First-principles data

| Formula | Symmetry | Case | Theory | Remark | Result |
|---|---|---|---|---|---|
| Ru6FeW | P4/mmm, no. 123 | +1.12% shear strain between [001] and [110] | DFT-HSE06 | not the ground state | theoretical band gap E_g 0.00 eV |
| W2B3 | Cmcm | - | MACE-MPA-0 (machine-learned potential) | - | formation energy from the elements -0.24 eV per atom |
| Sn6SSe2Te3 | C2/m, no. 12 | - | DFT-r2SCAN | - | volume 29.2 Å³ per atom |
| Fe7Pt2Co5 | P4/mmm | - | PBEsol+DMFT | - | highest long-lived on-site d-electron moment in the paramagnetic (PM) phase 2.420 μ_B; instantaneous d-shell moment (maximum over sites) 2.706 μ_B |
| CSe2 | P42/mnm | - | HSE06+D3 | - | density ρ 2.639 g cm⁻³; mean distance to the closest neighbouring atom 1.686 angstrom; cell length a 5.798 angstrom; Se-site bond distance averaged over the first neighbor shell 1.686 angstrom |
| Mo4ZrHfO16 | C2, no. 5 | at 20 GPa | DFT-PBEsol | doubtful | CBM effective mass 2.07 m_e |
| C2H6Hg2O6Se2 | C2/c, no. 15 | at 6 GPa | r2SCAN+D3(BJ) | - | theoretical minimum vertical band gap 2.388 eV |
| In2AgF7 | R-3m, no. 166 | -2.25% uniaxial strain along [0001] | DFT-r2SCAN | - | energy relative to the unstrained structure 2.747 meV per atom; uniaxial stress (+ tensile, − compressive) -2.648 GPa |
| CuEuAs | P4/nmm, no. 129 | - | BEEF-vdW | doubtful: it includes the strain energy of another functional's geometry | total-energy difference E − E_I41md 57.98 meV per atom |
| Ge3Si | C2/m, no. 12 | - | HSE06@PBE | - | theoretical band gap E_g 0.97 eV |
| AlAu2Mn | Pmmm, no. 47 | - | DFT-PBEsol | - | formation energy from the elements -0.21 eV per atom |
| Zn4Fe3Ru | P4/mmm, no. 123 | on the lattice of RuFe3Al4 | DFT-PBEsol | - | DOS within ~0.2 eV of E_F 0.886 states/eV per atom; spin polarisation near the Fermi level -52.49 %; maximum local spin moment 2.211 μ_B |